reactant complex of the gas-phase reaction Hf(CH3O)(MeCp)2(CH3) + cyclo[OSiH2OSiH2OSiH2] → Hf(OSiH2OSiH2OSiH2OCH3)(MeCp)2(CH3), singlet; second reactant: a molecular model of a siloxane ring of three Si; surface modeled: silica | ωB97X-D3(BJ) | Si–O distance (bond formed in the reaction): 1.87 Å | MBO of the Si–O bond that forms in the reaction: 0.56
PH2* on Al-terminated NiAl(100) | rev-vdW-DF2 (remark: this method missed its lab check) | ΔE_form (ref. PH3(g) and H2(g)): -1.59 eV
ZrSi2 (space group Cmcm), C49 structure, axes c < a < b, in shear on (100) along [001], other stresses relaxed | r²SCAN (remark: this method missed its lab check; in r2SCAN an instability sets in before the peak) | theoretical shear strength at the first true-stress peak: 18.2 GPa | normalized ideal shear strength τ_max/G: 0.146
adsorbate-free anatase TiO2(101), ordered monolayer of the thiol C11H25NS (R-SH → RS* + H*, R = 11-aminoundecyl, H* on a surface anion), grafting density 5.17 molecules/nm², 2 per simulation cell | optB88-vdW on rev-vdW-DF2 geometries (remark: not checked against measurements; protons moved, so the layer isn't quite the equation's product) | monolayer formation energy per molecule from the uncoated substrate and the vapor (negative values favorable): -2.20 eV
monoclinic hafnium(IV) oxide, pair made of a Sc atom occupying a Hf lattice site and a Sc atom occupying a Hf lattice site, in the q = 0 charge state | r²SCAN | Bader charge of one O atom 1.2 Å from the defect center: -1.37 e | Bader charge of one O atom 1.9 Å from the defect center: -0.71 e | Bader charge of one O atom 2.4 Å from the defect center: -1.31 e | Bader charge of one O atom 2.7 Å from the defect center: -1.34 e | Bader charge of one O atom 2.8 Å from the defect center: -1.35 e | q_Bader(O) at 3.0 Å from the defect centre (mean of 2 atoms, lower-valued of 2 distinct sets there): -1.35 e
diamond cubic Si (space group Fd-3m), Ga on Si's site next to S on Si's site, charge 0, spin 1/2, about C3v symmetry, nucleus: Si with 4 Si at 2.36 to 2.37 Å, 5.88 Å from the atom with the most spin, mean of 6 alike | DD-PBE0 on HSE06 geometries (remark: probably depends on the cell's size; the isotropic part lacks core polarization) | Fermi-contact hyperfine coupling a for silicon-29: -18.8 MHz | ²⁹Si anisotropic hyperfine parameter b (with A∥ = a + 2b): -0.50 MHz
Cu(acac)2 adsorbed on Al-terminated θ-CuAl2(001) precovered with 21.9 Cu per nm², 1.83 nm² cell, acac: acetylacetonate | optB88-vdW//rev-vdW-DF2 (remark: the same calculation in rev-vdW-DF2 missed its lab check on clean surfaces; the surface itself rearranges; the layer rearranges into a lower form than its reference; an adsorbed state may be short-lived; it may split as it lands; the layer is metastable; the clean surface was searched harder than the layer) | change in adsorbate binding energy from the clean surface (positive = weakened, negative = strengthened): 1.40 eV
cyclo[C(CH2CH3)(O)CHCHCHCH]* → cyclo[C(CH2CH3)(O)CHCCHCH]* + H* on Ir(100) | RPBE//rev-vdW-DF2 | energy barrier for the surface reaction from the adsorbed initial state: 0.97 eV